Within HSE06, a (101̄1)-oriented MgMn(CO₃)₂ surface (space group No. 148) (outermost layer half a layer of MgO₂, subsurface CO, from the bulk band edges) is found to have an electron affinity χ of 1.23 eV.
Within HSE06, a (101)-oriented BaMnSbF surface (space group No. 129) (outermost layer Ba, subsurface MnF, from the bulk band edges) is found to have an electron affinity χ of 1.33 eV.
a (001)-oriented W₁₁MoO₃₆ surface (space group No. 47) (outermost layer half a layer of O, subsurface O, W₂O₂, O, 2 O, WO, 2 O, O, W₂O₂, O, 2 O, WO, 2 O, O, W₂O₂, O, 2 O and WO, from the bulk band edges) was studied in HSE06, where its electron affinity χ equals 6.83 eV.
Within r²SCAN+U, a (111)-oriented Ni₄TiGeO₈ surface (space group No. 216) (outermost layer half a layer of Ni, subsurface 4 O and Ti, from the bulk band edges) is found to have an electron affinity χ of 1.88 eV.
a (111̄)-oriented K₆Si₂OS₆ surface (space group No. 14) (outermost layer half a layer of K, subsurface K, half a layer of K and S, from the bulk band edges) was studied in HSE06, where its electron affinity χ equals -0.19 eV.
Within r2SCAN, a (100)-oriented arsenopyrite-type rhodium diphosphide surface (outermost layer P, subsurface Rh, from the bulk band edges) is found to have an electron affinity χ of 4.83 eV.
The (101̄0) facet of strontium fluorapatite (Sr₅(PO₄)₃F) (outermost layer Sr, subsurface O, from the bulk band edges) was studied in HSE06, where its electron affinity χ equals -0.26 eV.
Within r2SCAN, a (102̄)-oriented thallium dihydrogen phosphate surface (space group No. 14) (outermost layer half a layer of Tl₂H, subsurface O, from the bulk band edges) is found to have an electron affinity χ of 1.45 eV.
a (010)-oriented HgGeSe surface (space group No. 31) (outermost layer Hg, subsurface Ge, from the bulk band edges) was studied in r²SCAN+rVV10, where its electron affinity χ equals 4.25 eV.
The (001) surface of Bi6MgO8(SO4)2 (space group C2) (ending in half a plane of O over O, from the bulk band edges) was studied in r2SCAN, where its electron affinity χ equals 3.50 eV.
a (100)-oriented RbLaF₄ surface (space group No. 62) (outermost layer half a layer of F, subsurface F, from the bulk band edges) was studied in HSE06, where its electron affinity χ equals 0.41 eV.
Within r2SCAN, a (111̄)-oriented Mg₃PdO₂(BO₃)₂ surface (space group No. 12) (outermost layer O, subsurface 2 O, from the bulk band edges) is found to have an electron affinity χ of 4.92 eV.